Calculations on Sn2S3Te in P3m1 with mBEEF yield a near-Fermi-level density of states (DOS, window half-width ≈ 0.4 eV) of 0.229 states/eV per atom.
Calculations on a neutral manganese vacancy in ZrVMn4 in F-43m (24-site supercell, all Δμ = 0 relative to the elemental phases) with MACE-MPA-0 (machine-learned potential) yield a formation energy E_f of 2.05 eV.
With HSE06, we obtain for gadolinium on the cadmium site in rock-salt CdO (1 of 16 replaced) a total spin moment m_s of the cell of 7.002 μB and a highest spin magnetic moment among all atomic sites of 6.872 μB.
Calculations on a (10-11) slab of Pd3S2 in R32 (8.7-Å-thick slab) with PBEsol yield a near-Fermi-level density of states (DOS, window half-width ≈ 0.2 eV) of 0.428 states/eV per atom.
With BEEF-vdW, we obtain for Ir2In5 in C2/c a near-Fermi-level density of states (DOS, window half-width ≈ 0.4 eV) of 0.295 states/eV per atom.
Calculations on a neutral selenium vacancy (next to 3 Ge) in ScGeSbSe4 in R3m (28-site supercell, all Δμ = 0 relative to the elemental phases) with LDA (remark: doubtful: it includes the strain energy of another functional's geometry) yield a formation energy E_f of 2.69 eV.
Calculations on chromium on the copper site in β-PdCu (1 of 16 replaced) with PBEsol yield a substitution energy of 0.09 eV.
Calculations on a (110) film of Zr2TaFe (~9 Å thick, outermost Fe replaced by Mn) with HSE06 yield a computed VBM–CBM gap of 0.00 eV.
With HISS, we obtain for a (001) film of Ni3P (~10 Å thick, outermost Ni replaced by Cu) a WF of 3.63 eV.
With HISS, we obtain for CaSi2 in I41/amd a near-Fermi-level density of states (DOS, window half-width ≈ 0.4 eV) of 0.227 states/eV per atom.
With PBEsol, we obtain for neutral hydrogen in an interstitial position in SrCa2CuF8 in P-1 (36-site supercell, all Δμ = 0 relative to the elemental phases) a formation energy E_f of -0.57 eV.
With r2SCAN+D3(BJ), we obtain for bismuth on the selenium site (site 4 of 4) in ordered In0.75Ga0.25Te0.5Se0.5 in P3m1 (1 of 12 replaced) (remark: doubtful: the moment doesn't fit the electron count, so bands are partly filled on this k-mesh) a computed gap between the highest occupied and lowest unoccupied levels of 0.000 eV.
With HSE06, we obtain for zinc on the gallium site in SrIrGaO6 in P312 (1 of 6 replaced) a near-Fermi-level density of states (DOS, window half-width ≈ 0.4 eV) of 0.151 states/eV per atom.
With optB88-vdW, we obtain for Ta5WRu6 in Immm (remark: doubtful: it includes the strain energy of another functional's geometry) an enthalpy of formation of -0.35 eV atom⁻¹.
Calculations on VSi2O6 in C2/c with HSE06 yield a magnetization M of 0.11 Bohr magnetons per atom.
With LDA, we obtain for a (0 0 1) slab of IrNi in I41/amd (9.3-Å-thick slab) (remark: doubtful: it includes the strain energy of another functional's geometry) a surface energy σ of 3.86 J m-2.